Computed values

- LaIrSn3, (100) film, about 10 Å thick (on the ordered crystal's own axes), with Al for the outermost Sn: BLYP density of states within about 0.2 eV of the Fermi level 0.550 states/eV per atom
- (100) Pd3Se surface (Cmcm), t_film = 3.8 Å: r2SCAN density of states within about 0.2 eV of the Fermi level 0.797 states/eV per atom
- Ti2Cu3Al (Cmmm): LDA density of states within about 0.2 eV of the Fermi level 1.036 states/eV per atom, spin polarisation near the Fermi level 1.77 %, largest spin moment on one atom 0.240 μB
- FrRbO4 (C2/m): HSEsol density of states within about 0.2 eV of the Fermi level 1.496 states/eV per atom
- (010) Hf4CN surface (Cmmm), t_film = 7.5 Å: r2SCAN density of states within about 0.2 eV of the Fermi level 0.720 states/eV per atom
- Tc2P3, (100) film, about 10 Å thick, with As for the outermost P: r2SCAN density of states within about 0.2 eV of the Fermi level 0.591 states/eV per atom
- WMoIrAg (Pmm2): v2-sregTM density of states within about 0.2 eV of the Fermi level 0.773 states/eV per atom
- (0001) Au2CuZn4 surface (R-3m), t_film = 6.8 Å: r2SCAN (remark: doubtful) density of states within about 0.2 eV of the Fermi level 0.266 states/eV per atom
- LaZnAsN (R3m), (11-20) surface, 4.0 Å film: HSE06 density of states within about 0.2 eV of the Fermi level 0.713 states/eV per atom
- Mn2CoSn (F-43m), (110) surface, 6.3 Å film: PBEsol (remark: doubtful: the cells may be in different spin or electronic states, so their differences needn't come from the stated change) density of states within about 0.2 eV of the Fermi level 0.882 states/eV per atom, spin polarisation near the Fermi level -18.95 %, largest spin moment on one atom 3.608 μB
- (010) Nb8Ir surface (Fmmm), t_film = 9.7 Å: PBEsol density of states within about 0.2 eV of the Fermi level 1.031 states/eV per atom
- (110) Heusler NbNi2Ga surface, t_film = 4.2 Å: vdW-DF-cx density of states within about 0.2 eV of the Fermi level 0.842 states/eV per atom
- (100) VGe2 surface (I4/mmm), t_film = 6.5 Å: WC density of states within about 0.2 eV of the Fermi level 0.634 states/eV per atom
- (101) FeIn2Se4 surface (I-42m), t_film = 15.4 Å: PBEsol density of states within about 0.2 eV of the Fermi level 0.387 states/eV per atom, spin polarisation near the Fermi level -99.57 %, largest spin moment on one atom 3.138 μB
- (110) Ti3PN surface (Cmcm), t_film = 9.1 Å: LDA density of states within about 0.2 eV of the Fermi level 0.776 states/eV per atom
- CoPt, (001) film, slab thickness of about 7 Å: LDA density of states within about 0.2 eV of the Fermi level 1.306 states/eV per atom, spin polarisation near the Fermi level -42.82 %, largest spin moment on one atom 1.747 μB
- In5P3As2 (R-3m), (11-20) surface, 3.9 Å film: r2SCAN density of states within about 0.2 eV of the Fermi level 0.221 states/eV per atom
- (110) Ca5Ag surface (P4/mmm), t_film = 8.0 Å: LDA density of states within about 0.2 eV of the Fermi level 0.949 states/eV per atom
- CaLa3Pt2 (Pmc21), (110) surface, 13.0 Å film: SG4 density of states within about 0.2 eV of the Fermi level 0.993 states/eV per atom
- (10-10) IrNi5 surface (P-62m), t_film = 7.5 Å: HSE03 density of states within about 0.2 eV of the Fermi level 0.320 states/eV per atom, spin polarisation near the Fermi level -35.75 %, largest spin moment on one atom 1.135 μB
- CsCl-type FeSi: WC density of states within about 0.2 eV of the Fermi level 0.341 states/eV per atom, mean Fermi velocity 1.783 10⁵ m/s
- Pd4Ag3, (101) film, thickness ≈ 8 Å, indexed as {771} in the underlying cubic cell, Au substituted for the outermost Ag: r2SCAN density of states within about 0.2 eV of the Fermi level 0.839 states/eV per atom
- (110) Sr2Pd3 surface (Cmce), t_film = 7.2 Å: HSE06 density of states within about 0.2 eV of the Fermi level 0.295 states/eV per atom
- (001) Sn2HgS3 surface (I4/mmm), t_film = 17.7 Å: PBEsol density of states within about 0.2 eV of the Fermi level 0.210 states/eV per atom
- Pd6AlSn2 (P-62m), (10-10) surface, 6.1 Å film: r2SCAN density of states within about 0.2 eV of the Fermi level 0.325 states/eV per atom
- FeCo8 (I4/mmm), (100) surface, 3.7 Å film: HSE06 (remark: doubtful: the run may have ended in a false, metastable or unconverged electronic or spin state) density of states within about 0.2 eV of the Fermi level 0.190 states/eV per atom, spin polarisation near the Fermi level -10.57 %, largest spin moment on one atom 3.159 μB
- (100) CoAgAl2 surface (I-4m2), t_film = 11.0 Å: r2SCAN+rVV10 density of states within about 0.2 eV of the Fermi level 0.356 states/eV per atom
- Ti2NbC2N (I4mm): HSE06 density of states within about 0.2 eV of the Fermi level 0.278 states/eV per atom
- Sc2In2S (R-3m): EV93 density of states within about 0.2 eV of the Fermi level 0.642 states/eV per atom
- (110) NbMo3 surface (Fm-3m), t_film = 8.9 Å: HSE06 (remark: doubtful) density of states within about 0.2 eV of the Fermi level 0.593 states/eV per atom
- (100) BaGaSbF surface (P4/nmm), t_film = 7.2 Å: TM (remark: doubtful) density of states within about 0.2 eV of the Fermi level 0.251 states/eV per atom
- Co4AgAl5 (P4/mmm), (110) surface, 6.0 Å film: SG4 density of states within about 0.2 eV of the Fermi level 0.804 states/eV per atom